Calculated properties

* V + Sr system (two neutral atoms in free space), b = 0 trajectory on the lowest electronic state found, as a function of relative translational energy: scalar-relativistic ωB97M-V (remark: not checked against measurements) minimum approach distance at an energy of 1000 eV 0.571 Å, minimum approach distance at an energy of 3000 eV 0.3924 Å
* a-WO<sub>3</sub> surface (4.1 OH nm⁻²) representing the native oxide of tungsten, reaction Ru(C6H6)(chd) → Ru(C6H6)* + chd (Ru(C6H6)(chd) = (benzene)(1,3-cyclohexadiene)ruthenium), 1.46 nm² periodic slab model: r²SCAN+rVV10 (remark: not checked against measurements; its electronic state is in doubt; may be too low, as electrons probably enter the slab's coarsely sampled conduction band; one patch of a glass that a learned potential made) ΔE<sub>r</sub> for non-interacting reactants going to non-interacting products 0.45 eV
* Cl + Ar system (two neutral atoms in free space), b = 0 trajectory on the lowest electronic state found, as a function of relative translational energy: scalar-relativistic LDA (remark: not checked against measurements) minimum approach distance at an energy of 1 eV 2.049 Å, minimum approach distance at an energy of 3 eV 1.836 Å, minimum approach distance at an energy of 10 eV 1.538 Å, minimum approach distance at an energy of 30 eV 1.235 Å, minimum approach distance at an energy of 100 eV 0.959 Å, minimum approach distance at an energy of 300 eV 0.697 Å
* a-Si<sub>3</sub>N<sub>4</sub> with 4.3 NH<sub>2</sub>/nm² and 4.3 NH/nm², reaction Ru(chd)(CO)3 → RuC9H8O3(NH2)* (in which the surface's Si-N bond parts, with what it took from the surface in brackets; Ru(chd)(CO)3 = tricarbonyl(1,3-cyclohexadiene)ruthenium) at a full inhibitor layer of acetic acid (bound by AcOH + NH2* → C2H3O2* + NH3; 4.3 per nm²), less one molecule per cell,, 1.16 nm² periodic slab model: HSE06-D3(BJ)//r²SCAN+rVV10 (remark: not checked against measurements; its edge-sharing tetrahedra may be unusually reactive; one patch of a glass that a learned potential made; the slab has a lower form) ΔE‡ relative to the separated reactants 0.57 eV, E<sub>a</sub> from the adsorbed state 1.32 eV, increase in TS energy caused by the inhibitor, relative to the uninhibited surface, each at its best site -0.23 eV, ΔE<sub>r</sub> for forming the adsorbed products from the non-interacting reactants -0.92 eV
* layered hexagonal Al<sub>0.67</sub>Sc<sub>0.33</sub>N doped with 8.33 cat% B, held flat, ε<sub>xx</sub> = ε<sub>yy</sub> = -3% referred to the wurtzite phase's (0001) plane, one SQS realization, Al<sub>28</sub>Sc<sub>16</sub>B<sub>4</sub>N<sub>48</sub>: r²SCAN+rVV10 cell volume divided by the number of cation sites 20.91 Å^3, lattice constant ratio (c/a) 1.548, mean of the two in-plane normal stresses (positive in tension) -27.3 GPa
* amorphous 10:1:1 indium-gallium-zinc oxide, O atom (neighbours Ga at 1.86 Å (which has 4 O), In at 2.08 Å (3 O), In at 2.10 Å (4 O); 3.23 Å from the defect) at an O vacancy holding one H (charge 0; as H on metal; the missing O was bonded to 3 In; nearest metals In at 2.1 Å, In at 2.1 Å, In at 3.1 Å, In at 3.7 Å and Ga at 3.7 Å): r²SCAN (remark: not checked against measurements; a learned potential made the glass; it may ionize in a larger cell; this form is never the stable one in HSE06) ¹⁷O Fermi contact term -73.4 MHz, smallest-magnitude ¹⁷O A-tensor principal component -66.7 MHz, ¹⁷O HFC tensor principal value of intermediate magnitude -67.0 MHz, largest-magnitude principal component of the oxygen-17 hyperfine interaction -86.4 MHz
* dried amorphous SiO2, with strained, exposed Si and 1.4 free OH per nm², reaction PH3 → PH2* + H* (with the H going to the surface's O, opening one of the surface's Si-O bonds), 1.45 nm² cell, gas at 10 Pa: transition-state theory on rev-vdW-DF2//r²SCAN+rVV10 (remark: this method missed its lab check on sticking probabilities; one patch of a glass that a learned potential made; the product can fall back, so it assumes a further step that takes 1 s; the slab has a lower form) log10 of the net rate per site in s⁻¹ at 150 °C, ignoring competing reactions -3.5, log10 of the net rate per site in s⁻¹ at 250 °C, ignoring competing reactions -2.7, log10 of the net rate per site in s⁻¹ at 350 °C, ignoring competing reactions -3.4, log10 of the net rate per site in s⁻¹ at 450 °C, ignoring competing reactions -4.4
* bare W(100), one impact of a neutral 8 eV He atom, incident along the normal, on a line that passes 1.08 Å from W at the top and 1.44 Å from W 1.5 Å below the top, slab at 0 K, depths below the host's highest atom, negative above it: r²SCAN molecular dynamics (remark: one trajectory, not a mean) distance of the incident particle from the nearest target atom 0.7 fs into the simulation 3.49 Å, distance of the incident particle from the nearest target atom 4 fs into the simulation 2.88 Å, distance of the incident particle from the nearest target atom 7.3 fs into the simulation 2.29 Å, distance of the incident particle from the nearest target atom 10.7 fs into the simulation 1.75 Å, distance of the incident particle from the nearest target atom 14.7 fs into the simulation 1.40 Å, distance of the incident particle from the nearest target atom 19.2 fs into the simulation 1.78 Å